Calculations on the orthorhombic Co1 Fe3 (010) surface [Immm, No. 71] (7.9 Å slab) with r2SCAN yield a work function Φ of 4.91 eV.